Calculated properties

Formula & System & Method & Remark & Result \\
\hline
the gas-phase dissociative electron attachment e⁻ + HCOF → FCO + H⁻ & - & B2GP-PLYP-D3(BJ)//ωB97X-D3(BJ) & not checked against measurements & thermochemical reaction threshold ΔE(0 K) 3.70 eV \\
O vacancy in the vicinity of the a-InGaZnO$_{4}$/a-SiO$_{2}$ interface & 0.1 Å into the amorphous SiO2 from interface 2, total charge +1, reaction: H in the O vacancy → the vacancy + H on a nearby anion & DFT (r2SCAN) & one path at one site in one model; only H's modes are counted; not checked against measurements & zero-point energy correction to the forward activation energy, with hydrogen -0.086 eV; zero-point energy correction to the forward activation energy, with deuterium -0.061 eV; ΔE$_{ZPE}$,rev (H) -0.165 eV; ZPVE correction to the reverse reaction barrier with D -0.117 eV; change in reaction energy due to zero-point energy, for hydrogen 0.080 eV; ΔE$_{ZPE}$ (reaction, D) 0.056 eV \\
the reaction Al(CH2CHCH2)* → Al* + CH2CHCH2* on Al/Co-terminated CoAl(110) & - & RPBE//rev-vdW-DF2 & - & E$_{TS}$ − E$_{IS}$, with the adsorbed reactant as initial state 0.90 eV \\
decomposition of CH$_{2}$NH$_{2}$* into CH$_{2}$NH* and H* over the Mo/Si-terminated (110) facet of MoSi$_{2}$ in its tetragonal phase & - & r2SCAN+rVV10//rev-vdW-DF2 & the same calculation in rev-vdW-DF2 missed its lab check & E$_{TS}$ − E$_{IS}$, with the adsorbed reactant as initial state 1.01 eV \\
GaN(0001) with H background coverage around the reaction site & reaction CH3* + H* → CH4(g) (recombinative desorption) at two neighbouring top atoms (In-CH3 and Ga-H), θ_H = 0.75 ML, cell area 1.05 nm² & transition-state theory on rev-vdW-DF2//r2SCAN+rVV10 & r2SCAN+rVV10 missed its lab check on barriers & decadic logarithm of the kinetic constant for passing over the barrier, k in s⁻¹, at 700 °C 0.7; decadic logarithm of the kinetic constant for passing over the barrier, k in s⁻¹, at 900 °C 2.8; decadic logarithm of the kinetic constant for passing over the barrier, k in s⁻¹, at 1100 °C 4.3 \\
aqueous reaction of H$_{2}$O$_{2}$ with GeF$_{3}$-GeH$_{3}$ (a model cluster for germanium) that oxidizes the Ge–Ge bond & with 3 extra water molecules treated explicitly, 1 mol L⁻¹ etchant, oxidation via a multistep mechanism & LC-ωPBE-D3(BJ)/SMD//B3LYP-D4 & this method missed its lab check; the change with temperature is unreliable; B3LYP-D4 and ωB97M-V disagree, so the saddle may be misplaced; ωB97M-V's barriers for Ge and SiGe are far above those from measured etch rates & log10 k (Eyring, per bond, k in s⁻¹, 80 °C, 1 M etchant) -6.4 \\
rutile cell of 16 TiO$_{2}$ formula units with 2 Ti replaced with Er and 1 O atom removed & stress-free P1 structure, lowest-energy arrangement identified & r2SCAN+rVV10 & not checked against measurements; the rutile cell can't hold a distortion that may lower it; 4f levels left out & O-projected weight of the valence band edge 0.98; fraction of Ti character at the bottom of the conduction band 0.93; fraction of O character at the bottom of the conduction band 0.07 \\
aqueous cleavage of the Ge-Ge bond of GeH2(GeH3)-GeH3 (a cluster model of germanium) by two HF & with 3 extra waters treated explicitly, 1 mol L⁻¹ preassembled etchant, direct pathway involving no adduct & r2SCAN-D4/SMD//B3LYP-D4 & this method missed its lab check; the change with temperature is unreliable; ωB97M-V's barriers for Ge and SiGe are far above those from measured etch rates & log10 k (Eyring, per bond, k in s⁻¹, 80 °C, 1 M preassociated etchant) -12.1 \\
an adlayer of Cp on Si-terminated TiSi(210) (axes b < c < a) & 1.95 nm² cell & rev-vdW-DF2 & not checked against measurements; a forced packing, past saturation & average formation energy per adsorbate at a coverage of 4.6 nm⁻², relative to gas-phase CH$_{4}$ and H$_{2}$ 5.67 eV \\
gaseous CpH & name: cyclopentadiene & binary-encounter-Bethe (BEB) theory on Hartree-Fock orbitals with an ωB97M-V threshold & not checked against measurements & total electron ionization cross section at 10 eV 0.310 Å²; total electron ionization cross section at 12 eV 0.798 Å²; total electron ionization cross section at 15 eV 1.81 Å²; total electron ionization cross section at 20 eV 4.06 Å²; total electron ionization cross section at 30 eV 7.60 Å²; total electron ionization cross section at 50 eV 10.6 Å² \\
a-Al$_{2}$O$_{3}$ (7.2 OH/nm²) & reaction acetone → acetone* (bound by its C and its O), 1.11 nm² of surface per supercell & optB88-vdW//r2SCAN+rVV10 & r2SCAN+rVV10 missed its lab check on barriers; a lower path may exist; one patch of a glass that a learned potential made; the slab has a lower form & apparent activation energy relative to the separated reactants -0.02 eV \\
gaseous Ni(CO)3 & - & ωB97X-D3(BJ) & - & dipole moment μ 0.00 D \\
gas-phase ion-pair formation e⁻ + MeNHNH2 → CH3NHNH⁺ + H⁻ + e⁻ & parent molecule: methylhydrazine & CCSD(T)//ωB97X-D3(BJ) & not checked against measurements & thermochemical reaction threshold ΔE(0 K) 9.63 eV \\
homonuclear pair of neutral xenon atoms in isolation & lowest-energy electronic solution found, classical scattering integral over the repulsive part of the pair potential, energy as E$_{CM}$ & scalar-relativistic MP2 & the same calculation in r2SCAN missed its lab check on noble gases' repulsion below 80 eV & elastic momentum-transfer cross section Q$_{m}$ at 100 eV 7.05 Å²; elastic momentum-transfer cross section Q$_{m}$ at 300 eV 4.16 Å² \\
gas-phase reaction BCl2(OtBu) → BCl2(OH) + Me2C=CH2 & - & transition-state theory on CCSD(T)//PBE0-D3(BJ) & not checked against measurements & log10 of the HPL rate constant k∞ in s⁻¹ at 200 °C -8.4; log10 of the HPL rate constant k∞ in s⁻¹ at 300 °C -4.4; log10 of the HPL rate constant k∞ in s⁻¹ at 400 °C -1.6 \\
gas-phase reaction Ru(allyl)2(CO)2 + H2 → Ru(allyl)H(CO)2 + propene & - & transition-state theory on ωB97M(2)//PBE0-D3(BJ) & not checked against measurements; oxidative addition wasn't searched & lg(k′/s⁻¹) at 200 °C and 100 Pa coreactant partial pressure, pseudo-first-order -9.2; lg(k′/s⁻¹) at 300 °C and 100 Pa coreactant partial pressure, pseudo-first-order -6.8; lg(k′/s⁻¹) at 400 °C and 100 Pa coreactant partial pressure, pseudo-first-order -5.1 \\